DFT results

When the reaction O-H* + MoO2(acac)2 → O-MoO2(acac)* + Hacac (MoO2(acac)2 = bis(acetylacetonato)dioxomolybdenum) on H/O/TiN(111) with a full O layer on the next-layer N sites and an H:O ratio of 1:3, H sitting on O (1.62 nm² cell) is calculated with rev-vdW-DF2//r²SCAN+rVV10 (remark: r2SCAN+rVV10 missed its lab check on barriers; a structure isn't fully relaxed; includes a rearrangement of the surface; other bonds change too; the path was followed in a higher electronic state), the surface reaction barrier starting from the adsorbed state is 1.45 eV.
We ran rev-vdW-DF2//r²SCAN+rVV10 on the reaction Ru(dmbd)(CO)2* + H2 → Ru(dmbd)(CO)(H2)* + CO on OH-terminated amorphous HfO2 (6.7 groups/nm²) bearing Ru(dmbd)(CO)2* formed from Ru(dmbd)(CO)3 by CO elimination (1.19 nm² cell) (remark: not checked against measurements; one patch of a glass that a learned potential made; the ligand could probably leave far faster unaided; the precursor's own reaction is doubtful) and found that its surface reaction barrier starting from the adsorbed state is 1.83 eV and its transition-state energy referenced to the reactants at infinite separation is 1.73 eV.